* Cu2ScSi2 (space group I4/mmm), r2SCAN structure: hybrid DFT (HSE06) ballistic-limit conductance per cross-sectional area, current crossing the (001) plane 0.384 ×10¹⁵ S/m², ballistic-limit conductance per cross-sectional area, current crossing the (100) plane 0.415 ×10¹⁵ S/m², ballistic-limit conductance per cross-sectional area, current crossing the (110) plane 0.403 ×10¹⁵ S/m², ballistic-limit conductance per cross-sectional area, current crossing the (101) plane 0.414 ×10¹⁵ S/m², ballistic-limit conductance per cross-sectional area, current crossing the (111) plane 0.401 ×10¹⁵ S/m²
* BaLiGe2 (space group Pnma), r2SCAN structure, axes b < a < c: DFT (r2SCAN) ballistic-limit conductance per cross-sectional area, current crossing the (001) plane 0.0600 ×10¹⁵ S/m², ballistic-limit conductance per cross-sectional area, current crossing the (100) plane 0.272 ×10¹⁵ S/m², ballistic-limit conductance per cross-sectional area, current crossing the (010) plane 0.231 ×10¹⁵ S/m², ballistic-limit conductance per cross-sectional area, current crossing the (110) plane 0.228 ×10¹⁵ S/m², ballistic-limit conductance per cross-sectional area, current crossing the (101) plane 0.232 ×10¹⁵ S/m², ballistic-limit conductance per cross-sectional area, current crossing the (011) plane 0.216 ×10¹⁵ S/m²
* LuNi2Si2 (space group I4/mmm): r²SCAN + SOC (remark: not checked against measurements) ballistic-limit conductance per cross-sectional area, current crossing the (001) plane 0.876 ×10¹⁵ S/m², ballistic-limit conductance per cross-sectional area, current crossing the (100) plane 0.698 ×10¹⁵ S/m², ballistic-limit conductance per cross-sectional area, current crossing the (110) plane 0.666 ×10¹⁵ S/m², ballistic-limit conductance per cross-sectional area, current crossing the (101) plane 0.742 ×10¹⁵ S/m², ballistic-limit conductance per cross-sectional area, current crossing the (111) plane 0.695 ×10¹⁵ S/m², ballistic conductance per area, mean over all planes 0.770 ×10¹⁵ S/m²
* InPd5As (space group P4/mmm), r2SCAN structure: DFT-PBEsol ballistic-limit conductance per cross-sectional area, current crossing the (001) plane 0.265 ×10¹⁵ S/m², ballistic-limit conductance per cross-sectional area, current crossing the (100) plane 0.197 ×10¹⁵ S/m², ballistic-limit conductance per cross-sectional area, current crossing the (110) plane 0.209 ×10¹⁵ S/m², ballistic-limit conductance per cross-sectional area, current crossing the (101) plane 0.218 ×10¹⁵ S/m², ballistic-limit conductance per cross-sectional area, current crossing the (111) plane 0.215 ×10¹⁵ S/m²